Simulation summary

Calculations on PbAl<sub>2</sub>HfSe<sub>6</sub> in R-3 with DFT (PBEsol) yield an E<sub>f</sub> of -0.9 eV per atom. With PET-OMAD-S (machine-learned potential), we obtain for Y<sub>2</sub>GaAlN<sub>4</sub> in P3m1 an E<sub>f</sub> of -1.2 eV per atom. With RPA@r2SCAN, we obtain for CsCl-type MgO an E<sub>f</sub> of -2.3 eV per atom. Experiment gives MgO (fcc, Fm-3m) a formation enthalpy of -143.84 kcal/mol (298 K). With hybrid DFT (HSE06), we obtain for CdSn4SeTe4 in I4mm an E<sub>f</sub> of -0.3 eV per atom. With r2SCAN+rVV10, we obtain for PtZnC<sub>4</sub>N<sub>4</sub> in P4<sub>2</sub>/mcm an E<sub>f</sub> of 0.1 eV per atom. With mBEEF, we obtain for MgCdInBi in Pmmm an E<sub>f</sub> of 0.0 eV per atom. Calculations on HfZrInAl in P4mm with MS2 yield an E<sub>f</sub> of -0.4 eV per atom. Calculations on LuAuO2 in P63/mmc with DFT (r2SCAN) yield an E<sub>f</sub> of -2.4 eV per atom. With OFR2, we obtain for TaNb<sub>3</sub>AsBi<sub>3</sub> in Pmm2 an E<sub>f</sub> of 0.1 eV per atom. With MACE-MPA-0 (machine-learned potential), we obtain for MnZn3Se4 in P-42m an E<sub>f</sub> of -0.7 eV per atom. With r2SCAN+D3(BJ)-ATM, we obtain for CIn<sub>4</sub>Cl<sub>6</sub>O in R3m an E<sub>f</sub> of -0.9 eV per atom. Calculations on LaAlTa2O8 in Cmmm with AM05 (remark: doubtful: it includes the strain energy of another functional's geometry) yield an E<sub>f</sub> of -2.9 eV per atom. Calculations on Hf2ZrSe2Te4 in P3m1 with DFT (r2SCAN) (remark: doubtful: it includes the strain energy of another functional's geometry) yield an E<sub>f</sub> of -1.2 eV per atom. With DFT (PBEsol), we obtain for Ta<sub>2</sub>MoWC<sub>2</sub> in P3m1 an E<sub>f</sub> of -0.4 eV per atom. With hybrid DFT (HSE06), we obtain for RuPd<sub>3</sub> in Pm-3m an E<sub>f</sub> of 0.2 eV per atom. Calculations on Na2Li2SSe in P4mm with PET-OMat-S (machine-learned potential) yield an E<sub>f</sub> of -1.2 eV per atom. With MS0, we obtain for BeHgZnSe<sub>3</sub> in Imm2 an E<sub>f</sub> of -0.6 eV per atom. Calculations on Ti<sub>2</sub>NbAu in Fm-3m with hybrid DFT (HSE06) yield an E<sub>f</sub> of -0.2 eV per atom. With MACE-MPA-0+D3(BJ) (machine-learned potential), we obtain for Be<sub>3</sub>Zn<sub>2</sub>Se<sub>5</sub> in R3m an E<sub>f</sub> of -0.7 eV per atom. With BEEF-vdW, we obtain for La2Au in Immm an E<sub>f</sub> of -0.3 eV per atom. With PET-OMat-S (machine-learned potential), we obtain for BaLiSi in P63/mmc (remark: doubtful: it relaxed to a cell whose proportions differ from the given one's by over 8%) an E<sub>f</sub> of -0.2 eV per atom. Calculations on Ba<sub>2</sub>ZnCd<sub>3</sub>Ge<sub>4</sub> in C222 with DFT (LDA) (remark: doubtful: it includes the strain energy of another functional's geometry) yield an E<sub>f</sub> of -0.4 eV per atom. Calculations on LaCoAs in I4<sub>1</sub>md with hybrid DFT (HSE06) yield an E<sub>f</sub> of -1.1 eV per atom. With DFT (PBEsol), we obtain for CsNaK<sub>2</sub>I<sub>4</sub> in P2/m an E<sub>f</sub> of -1.6 eV per atom. Calculations on Sr<sub>2</sub>CaPd<sub>3</sub>Si<sub>6</sub> in C2/m with DFT (r2SCAN) (remark: doubtful: it relaxed to a cell whose proportions differ from the given one's by over 8%) yield an E<sub>f</sub> of -0.6 eV per atom. With RPA@r2SCAN, we obtain for ordered PtAl<sub>0.75</sub>Ga<sub>0.25</sub> in Im-3m an E<sub>f</sub> of -0.8 eV per atom. Calculations on B<sub>3</sub>As<sub>2</sub>N in P3m1 with DFT (PBEsol) yield an E<sub>f</sub> of 0.1 eV per atom. With hybrid DFT (HSE06), we obtain for Sn2GeSi7 in Imm2 (remark: doubtful: it includes the strain energy of another functional's geometry) an E<sub>f</sub> of 0.1 eV per atom. Calculations on ScCdGa in P-6m2 with PET-OMat-S (machine-learned potential) yield an E<sub>f</sub> of -0.4 eV per atom. Calculations on MgGeSe<sub>2</sub> in P-3m1 with hybrid DFT (HSE06) yield an E<sub>f</sub> of -0.7 eV per atom. With SG4, we obtain for TiAuZnSi in Pmmm an E<sub>f</sub> of -0.4 eV per atom. Calculations on CsSr<sub>2</sub>F<sub>5</sub> in I4/mmm with DFT (PBEsol) yield an E<sub>f</sub> of -3.5 eV per atom.